At the GGA-PBEsol level, an As atom occupying an O lattice site (AsO) (site 2 of 2) in NaHgPO4 (space group Cmcm, #63) (sublattice concentration 1/16) shows a net spin moment of the cell of 1 μB and a largest spin moment on one atom of 0.382 μB.

According to r²SCAN, a neutral Zr monovacancy (VZr) in ZrN (space group I4/mmm, #139) (+1.6% biaxial strain in the (001) plane, 32-atom supercell) has a density of states within about 0.4 eV of the Fermi level of 0.318 states/eV per atom.

According to MACE-MPA-0 (machine-learned potential), O substituting for N (site 3 of 7) in Sc4In3N7 (space group Imm2) (1 in 14) has a substitution energy of -3.02 eV.

At the PBEsol+DMFT level, L21 TiCo2Al shows a largest lasting moment of a d shell in the paramagnet of 0.337 μB and a largest instantaneous moment of a d shell of 1.582 μB.